DFT results

A neutral silver-site vacancy in Ag<sub>6</sub>AuSn<sub>2</sub> (C2/c) (site 8f at 0.04 0.13 0.46, Ag-rich) was studied in DFT (r2SCAN), where its defect formation enthalpy ΔH<sub>f</sub> equals 0.2 eV. Within r2SCAN+U, a neutral oxygen-site vacancy in Sr<sub>2</sub>Ti<sub>6</sub>O<sub>13</sub> (C2/m) (site 2a at 0 0 0, O-rich) is found to have a defect formation enthalpy ΔH<sub>f</sub> of 5.7 eV. Within r2SCAN+U, a neutral F vacancy in La2NiO3F2 (Cccm) (F-rich) is found to have a defect formation enthalpy ΔH<sub>f</sub> of 5.6 eV. A neutral Dy vacancy in K4NdDy3Te8 (R-3m) (Dy-rich) was studied in r2SCAN+rVV10, where its defect formation enthalpy ΔH<sub>f</sub> equals 7.4 eV. A neutral vanadium-site vacancy in C40 vanadium disilicide (P6<sub>2</sub>22) (V-rich) was studied in DFT (r2SCAN), where its defect formation enthalpy ΔH<sub>f</sub> equals 3.3 eV. Within DFT (r2SCAN), a neutral Ho vacancy in Sm3DyHo4 (Pmn21) (site 4b at 0.25 0.62 0.34, Ho-rich) is found to have a defect formation enthalpy ΔH<sub>f</sub> of 2.1 eV. A neutral La vacancy in La2ZnPtO6 (P21/c) (La-rich) was studied in DFT (r2SCAN), where its defect formation enthalpy ΔH<sub>f</sub> equals 11.8 eV. Within DFT (r2SCAN), a neutral cobalt-site vacancy in eta-carbide Mo<sub>6</sub>Co<sub>6</sub>C (site 32e at 0.21 0.21 0.21, Co-rich) is found to have a defect formation enthalpy ΔH<sub>f</sub> of 1.6 eV. Within DFT (r2SCAN), a neutral boron-site vacancy in CoB (cobalt monoboride) (Pnma) (B-rich) is found to have a defect formation enthalpy ΔH<sub>f</sub> of 1.6 eV. A neutral oxygen-site vacancy in post-aragonite barium carbonate (site 2b at 0.25 0.75 0.22, O-rich) was studied in DFT (r2SCAN), where its defect formation enthalpy ΔH<sub>f</sub> equals 4.9 eV. A neutral lutetium-site vacancy in LuAG (lutetium aluminum garnet) (Lu-rich) was studied in DFT (r2SCAN), where its defect formation enthalpy ΔH<sub>f</sub> equals 14.8 eV. Within DFT (r2SCAN), a neutral carbon-site vacancy in Fe<sub>3</sub>AlC (R-3m) (C-rich) is found to have a defect formation enthalpy ΔH<sub>f</sub> of 0.8 eV.